α-cristobalite SiO2(101) surface with 4.9 single silanol groups per nm², band of the bend of CH bonded to two C and Ru (mixed with the C-C stretch of CH bonded to two C and Ru; the 2nd highest in wavenumber of 3 such; 3 modes per cell) at the reacting site before the step O-Ru(EtCp)* + N2H4 → O-Ru(NHNH2)* + EtCpH (earlier: Ru(EtCp)(dmpd) binds at O-H and loses dmpd as Hdmpd; dmpd = 2,4-dimethylpentadienyl), 1.6 nm² cell by r2SCAN+rVV10 (remark: such values missed their lab check in r2SCAN+rVV10) -> intensity-weighted ⟨ν̃_harm⟩ 1021 cm^-1, harmonic frequency with H replaced by D 776 cm^-1
Si(100)-2×1 saturated with one OH and one H per dimer (OH groups aligned on one side of the row), band of the Hf-Cl stretch of Cl bonded to Hf (3 modes per cell) at the reacting site before the step O-H* + O-HfCl3* → (O)2HfCl2* + HCl (earlier: HfCl4 binds at O-H and loses Cl as HCl), 1.2 nm² cell by rev-vdW-DF2 -> intensity-weighted ⟨ν̃_harm⟩ 355 cm^-1
a-InGaZnO4 with 6.9 surface OH sites per nm², band of the antisymmetric deformation of CH3 bonded to C (6 modes per cell) at the reacting site before the step O-SiH2(NHtBu)* + H2O → O-SiH2(OH)* + tBuNH2 (earlier: SiH2(NHtBu)2 binds at O-H and loses NHtBu as tBuNH2), 1.2 nm² cell by r2SCAN+rVV10 (remark: such values missed their lab check in r2SCAN+rVV10; one small patch, and a learned potential made the glass) -> intensity-weighted ⟨ν̃_harm⟩ 1491 cm^-1, harmonic frequency with H replaced by D 1063 cm^-1
o-hafnia [Pca21], complex of a substitutional Si impurity at the Hf site and a substitutional Si impurity at the Hf site (SiHf–SiHf), charge -2, C1 symmetry, local vibrational mode: the 2nd highest of 7 by HSE06 at r2SCAN's lattice (remark: its lab check passed, but had no case like this) -> ω_harm 931 cm^-1
β-Si3N4(0001) with 6.0 NH2 and 6.0 NH per nm², band of the N-C stretch of CH3 bonded to N (mixed with the C-C stretch of CH3 bonded to C; the 3rd highest in wavenumber of 3 such; 2 modes per cell) at the reacting site after the step N-H* + Hf(NEtMe)4 → N-Hf(NEtMe)3* + HNEtMe, 1.5 nm² cell by rev-vdW-DF2 (remark: such values missed their lab check in r2SCAN+rVV10; the product may have lower forms) -> intensity-weighted ⟨ν̃_harm⟩ 976 cm^-1
bare Rh(111), band of the symmetric N-H stretch of NH2 bonded to N and Rh (one mode per cell) at the reacting site after the step N2H4 → NHNH2* + H* (N2H4 dissociates at a bond to H), 1.0 nm² cell by r2SCAN+rVV10 (remark: such values missed their lab check in r2SCAN+rVV10; the product may have lower forms) -> harmonic vibrational wavenumber ν̃ 3358 cm^-1, anharmonic frequency (Morse estimate) 3187 cm^-1, harmonic frequency with H replaced by D 2421 cm^-1
clean Ta(110), band of the bend of CH bonded to two C and two Ta (mixed with the C-C stretch of CH bonded to two C and two Ta; the 3rd highest in wavenumber of 9 such; one mode per cell) at the reacting site after the step RuCp2 → Ru(C5H5)* + C5H5*, 1.2 nm² cell by r2SCAN+rVV10 (remark: such values missed their lab check in r2SCAN+rVV10; the product may have lower forms) -> harmonic vibrational wavenumber ν̃ 1164 cm^-1
clean Al(111), band of the symmetric C-H stretch of CH3 bonded to Si (2 modes per cell) at the reacting site after the step SiMe3* → SiMe2* + Me* (earlier: SiMe3(NMe2) dissociates at its bond to NMe2), 1.1 nm² cell by r2SCAN+rVV10 (remark: such values missed their lab check in r2SCAN+rVV10; the product may have lower forms) -> intensity-weighted ⟨ν̃_harm⟩ 2989 cm^-1, anharmonic frequency (Morse estimate) 2858 cm^-1, harmonic frequency with H replaced by D 2145 cm^-1
clean Ru(0001), band of the symmetric C-H stretch of CH2 bonded to C and Zn (one mode per cell) at the reacting site after the step ZnEt2 → ZnEt* + Et*, 1.0 nm² cell by GGA-PBEsol (remark: such values missed their lab check in r2SCAN+rVV10; the product may have lower forms) -> harmonic vibrational wavenumber ν̃ 2946 cm^-1
hafnium silicate (HfSiO4) [I41/amd], complex of a substitutional La impurity at the Hf site and a substitutional B impurity at the Si site (LaHf–BSi), charge -1, Cs symmetry, local vibrational mode: the highest of 2, in a phonon gap by RPBE at r2SCAN's lattice (remark: its lab check passed, but had no case like this) -> ω_harm 772 cm^-1
zinc-blende indium phosphide [F-43m], P on the In site (PIn), charge 0, C3v symmetry, local vibrational mode: the 5th highest of 6, mostly of atoms other than the defect's P, in a phonon gap by r²SCAN (remark: its lab check passed, but had no case like this) -> ω_harm 266 cm^-1
Ge(100)-(2×1), with one OH and one H on each dimer, and every OH on the same side of the row, band of the torsion of CH3 bonded to C (mixed with the skeletal bend at N bonded to two C and Hf; skeletal bend at Hf bonded to three N and O; one mode per cell) at the reacting site after the step O-H* + Hf(NEtMe)4 → O-Hf(NEtMe)3* + HNEtMe, 1.3 nm² cell by GGA-PBEsol (remark: the product may have lower forms) -> harmonic vibrational wavenumber ν̃ 302 cm^-1